Crystal, Space group, Method, Result
K3Sb(NO3)3F3, Cmc21, DFT (r2SCAN), average volume of potassium atoms by Bader partitioning 19.2 Å³; average volume of antimony atoms by Bader partitioning 19.9 Å³; average volume of nitrogen atoms by Bader partitioning 5.9 Å³; average volume of oxygen atoms by Bader partitioning 15.6 Å³; average volume of fluorine atoms by Bader partitioning 14.9 Å³
Sc5CoAu4, P4/mmm, DFT (r2SCAN), average volume of scandium atoms by Bader partitioning 11.0 Å³; average volume of cobalt atoms by Bader partitioning 22.1 Å³; average volume of gold atoms by Bader partitioning 27.4 Å³
La3YTe6, Pnnm, r2SCAN+rVV10, average volume of lanthanum atoms by Bader partitioning 23.4 Å³; average volume of yttrium atoms by Bader partitioning 16.1 Å³; average volume of tellurium atoms by Bader partitioning 41.6 Å³
HfTaSi₂As₂, "P4mm, tetragonal", DFT (r2SCAN), average volume of hafnium atoms by Bader partitioning 13.1 Å³; average volume of tantalum atoms by Bader partitioning 13.9 Å³; average volume of silicon atoms by Bader partitioning 16.5 Å³; average volume of arsenic atoms by Bader partitioning 20.5 Å³
HfNb2Fe9, R-3m, DFT (r2SCAN), average volume of hafnium atoms by Bader partitioning 14.3 Å³; average volume of niobium atoms by Bader partitioning 15.1 Å³; average volume of iron atoms by Bader partitioning 13.1 Å³
Rb₂Y₂HfS₆, "C2/m, monoclinic", r2SCAN+rVV10, average volume of rubidium atoms by Bader partitioning 28.0 Å³; average volume of yttrium atoms by Bader partitioning 14.3 Å³; average volume of hafnium atoms by Bader partitioning 12.4 Å³; average volume of sulfur atoms by Bader partitioning 32.7 Å³
MnPt₁₄Ga, "Amm2, orthorhombic", DFT (r2SCAN), average volume of manganese atoms by Bader partitioning 9.6 Å³; average volume of platinum atoms by Bader partitioning 16.0 Å³; average volume of gallium atoms by Bader partitioning 10.6 Å³
CaRh₂Zn₃, "P6/mmm, hexagonal", DFT (r2SCAN), average volume of calcium atoms by Bader partitioning 14.0 Å³; average volume of rhodium atoms by Bader partitioning 20.3 Å³; average volume of zinc atoms by Bader partitioning 15.5 Å³
BaYS₂, "R3̄m, rhombohedral", r2SCAN+rVV10, average volume of barium atoms by Bader partitioning 26.9 Å³; average volume of yttrium atoms by Bader partitioning 15.5 Å³; average volume of sulfur atoms by Bader partitioning 30.0 Å³
Ca₃Pt₂Ga₄, "C2/m, monoclinic", DFT (r2SCAN), average volume of calcium atoms by Bader partitioning 14.2 Å³; average volume of platinum atoms by Bader partitioning 30.2 Å³; average volume of gallium atoms by Bader partitioning 22.4 Å³
CaIr₂Al₂, "P4/mbm, tetragonal", DFT (r2SCAN), average volume of calcium atoms by Bader partitioning 12.3 Å³; average volume of iridium atoms by Bader partitioning 28.1 Å³; average volume of aluminum atoms by Bader partitioning 6.2 Å³
La₂Al₂Ge₂C, "C2/m, monoclinic", DFT (r2SCAN), average volume of lanthanum atoms by Bader partitioning 22.3 Å³; average volume of aluminum atoms by Bader partitioning 7.4 Å³; average volume of germanium atoms by Bader partitioning 33.4 Å³; average volume of carbon atoms by Bader partitioning 19.7 Å³